DFT results

When LuTi2InC (#123) is calculated with PET-OMat-S (machine-learned potential), the incompressibility is 120 GPa. We ran HSE06 on Zr4CO (#10) and found that its Debye temperature (elastic) is 443.0 K. We ran r²SCAN on MoWNb2S4Se4 (Pmm2) (remark: doubtful: it includes the strain energy of another functional's geometry) and found that its formation energy is -0.95 eV atom⁻¹. When LaAg2Al2 (I4/mmm) (+3% uniaxial strain along [110], other dimensions held) is calculated with r²SCAN (remark: without LO-TO splitting), the highest optical phonon frequency at Γ is 322 cm⁻¹. We ran LDA (VWN) on Cs2Hg3Pb2S8 (#2) and found that its conduction-band effective mass is 0.40 m_0. We ran r²SCAN+D3(BJ)-ATM on In2Al2P3Sb (#8) and found that its volume is 24.7 Å^3/atom. When Mg2HgZnTe2S2 (#42) is calculated with MACE-MPA-0 (machine-learned potential), the Hill shear modulus is 15.94 GPa, the Young's modulus E in the Hill approximation is 42.25 GPa, the ω_max(Γ) of the simulation cell is 290.0 cm⁻¹, the alloy formation enthalpy from the I-42m parent compounds Mg2HgZnS4 and Mg2HgZnTe4 is 37.81 meV/atom, the ν (Hill average) is 0.325 and the polycrystalline P-wave velocity is 3.659 km/s. When VCrPt4 (#47) (+1.5% strain applied along the [010] axis) is calculated with SevenNet-l3i5 (machine-learned potential) (remark: without LO-TO splitting), the highest optical phonon frequency at Γ is 226 cm⁻¹.